| crystal | space group | system | method | remark | result | measured |
|---|---|---|---|---|---|---|
| greenockite (cadmium sulfide) | - | (0001) plane strained biaxially by -1.2% | PBEsol | - | lattice parameter along the a axis 4.080 Å; unit-cell parameter c 6.797 Å; ρ_calc 4.896 g/cm³; mean nearest-neighbour distance 2.514 Å; distance from cadmium to the closest atom in its first coordination shell 2.514 Å; maximum distance from Cd to its first-shell neighbors 2.522 Å | unstrained CdS (hP4, P63mc): a = 4.15 Å; unstrained CdS (wurtzite, P63mc): density = 4.84 g/cm³ |
| Al₂SSe | Pmn2₁ | - | PBEsol | - | static ε_r 10 | - |
| YSc4N5 | R-3m | - | PET-OMAD-S (machine-learned potential) | - | bulk modulus B 194 GPa | - |
| Pb2TiRuO6 | P4/mmm | - | PBE | - | magnetization M 0.1 μ_B/atom | - |
| HfPPdZr | P2₁/m | - | PBE | - | formation energy from the elements -0.9 eV atom⁻¹ | - |
| ReS₄Ta | P3̄m1 | at a pressure of 6 GPa | LDA | - | density of electronic states g(E) within roughly 0.4 eV on either side of the Fermi level 0.688 states/eV per atom | - |
| wurtzite beryllium oxide | P6₃mc | -0.8% axial strain in the [0001] direction | r2SCAN | - | calculated E_g 8.5 eV | unstrained BeO (wurtzite, P63mc): band gap = 10.63 eV (77 K, direct) |
| GeNiRuSi | P2₁/m | (010) plane strained biaxially by +3% | PBE | - | lattice parameter along the a axis 5.765 Å; lattice parameter b 3.004 Å; unit-cell parameter c 6.546 Å; ρ_calc 7.631 g/cm³; mean nearest-neighbour distance 2.418 Å; distance from germanium to the closest atom in its first coordination shell 2.483 Å | - |
| HfN₄TiZr₂ | Pmm2 | Pmm2-ordered, unlike-pair fraction 46% | PBE | - | calculated E_g 0.0 eV | - |
| CuGa2Al3O8 | Cm | - | PBEsol | - | distance from gallium to the closest atom in its first coordination shell 1.801 Å; maximum distance from Ga to its first-shell neighbors 1.890 Å | - |
| Na₂NbO₆Ta | R3̄ | -1% axial strain in the [0001] direction | r2SCAN+rVV10 | doubtful | CBM effective mass 0.50 mₑ | - |
| MoS₈TaW₂ | P3m1 | - | GFN1-xTB (tight binding) | - | calculated E_g 0.0 eV | - |